Simulation summary

ordered AlP₀.₂₅As₀.₇₅ in R3m, #160, (0001)-plane biaxial strain: -1% | PBEsol | atomic volume 22.0 Å³/atom
Sn₃Ge₁₁ in R3m, #160 | r2SCAN | atomic volume 25.4 Å³/atom
Nb4Mo in I4/m | PBEsol (remark: without LO-TO splitting) | highest optical phonon frequency at Γ 226 1/cm
SnTiZrSe₆ in P3m1, #156 | vdW-DF3-opt1 | mean density of states in a window of roughly ±0.2 eV centred on EF 0.138 states/eV per atom
Cd₅ZnS₂Te₄ in P3m1, #156 | B1WC | calculated bandgap energy 1.03 eV
AlV₂C MAX phase, -1% uniaxial deformation along [112̄0] | HSE06 | softest optical mode frequency at q = 0 (negative if unstable) 114.9 1/cm
Sc2In2AlN5 in R3m | PBEsol | me* 0.59 m_0
InZnTi₄N₂ in P6̄m2, #187 | r2SCAN+rVV10+SOC | ΔEf -1.23 eV atom⁻¹
IrV₆Ge in Pm3̄, #200 | SCAN | ΔEf -0.54 eV atom⁻¹
Nb10CrRe in I4/mmm | r2SCAN (remark: without LO-TO splitting) | highest optical phonon frequency at Γ 248 1/cm
AuAsO₂ in P2₁/m, #11 | PBEsol (remark: doubtful) | ε(0) 27.9
rhombohedral beta-CuCNS, +2% uniaxial deformation along [112̄0] | MACE-MPA-0 (machine-learned potential) | energy relative to the unstrained structure 0.524 meV/atom | uniaxial stress σ (positive in tension) 0.471 GPa
ordered Cd₀.₈Mg₀.₂S in I4̄m2, #119 | PBEsol | me* 0.15 m_0
Mo₃WTa in I4mm, #107 | HSE06 | atomic volume 15.9 Å³/atom
MgSn₃O₄ in Amm2, #38, +3% shear, axes [010] and [100] | rVV10 (remark: without LO-TO splitting) | highest optical phonon frequency at Γ 549 1/cm
WTa in Cmme, #67 | r2SCAN | mean density of states in a window of roughly ±0.2 eV centred on EF 0.669 states/eV per atom | avg. Fermi velocity vF 6.095 10⁵ m/s | isotropically averaged Drude plasma energy 7.184 eV | orientation-averaged ρλ product 7.244 10⁻¹⁶ Ω m²
CsC₂O₂ in C2/m, #12 | LDA | atomic volume 17.2 Å³/atom
Sn₂InCu₆Rh₃ in C2/m, #12 | optB86b-vdW | calculated bandgap energy 0.00 eV
GaAuV in P6̄2m, #189, in the VIrGa lattice | PBEsol | net magnetization 0.37 Bohr magnetons per atom
PtMnF₆ in R3̄, #148 | HSE06 | calculated bandgap energy 3.77 eV
InAlPAs in Pmm2, -3.6% biaxial strain in the (010) plane, other dimensions held | BEEF-vdW | calculated minimum direct band gap 1.130 eV
NiLaGe₂ in R3̄m, #166 | PBEsol | mean density of states in a window of roughly ±0.2 eV centred on EF 0.365 states/eV per atom | avg. Fermi velocity vF 5.320 10⁵ m/s | isotropically averaged Drude plasma energy 3.888 eV | ωp (basal plane) 3.928 eV | c-axis Drude plasma frequency 3.808 eV | orientation-averaged ρλ product 19.39 10⁻¹⁶ Ω m²
GaRhHf₄ in P4/mmm, #123 | SG4 | ΔEf -0.50 eV atom⁻¹
CdBeSSe in Pmm2, #25 | HSE03 | calculated bandgap energy 2.32 eV
Sn3Si7 in I-4m2, -3% uniaxial strain along [110] | GFN1-xTB (tight binding) | energy relative to the unstrained structure 4.543 meV/atom | uniaxial stress σ (positive in tension) -1.744 GPa
AlCuNb in P6₃/mmc, #194 | MACE-MPA-0 (machine-learned potential) | softest optical mode frequency at q = 0 (negative if unstable) 57.83 1/cm
MgZnO2 in Pmn21, +0.8% biaxial strain in the (001) plane | optPBE-vdW | atomic volume 12.9 Å³/atom
NiScC₂ in P4/nmm, #129 | OFR2 | atomic volume 10.1 Å³/atom
ordered Al₀.₂₅Ga₀.₇₅O in C2, #5 | r2SCAN+D4 | ΔEf -1.96 eV atom⁻¹
Ga₂In₂Sb₃As in P3m1, #156 | PET-MAD-S 1.6 (machine-learned potential) (remark: without LO-TO splitting) | highest optical phonon frequency at Γ 222 1/cm
La₂Rb₂SSe₃ in P3m1, #156 | vdW-DF-cx | me* 0.63 m_0
Ti₂ZrSe₆ in P3̄m1, #164, -1.2% uniaxial deformation along [11̄00] | HSE12s (remark: doubtful) | calculated minimum direct band gap 0.742 eV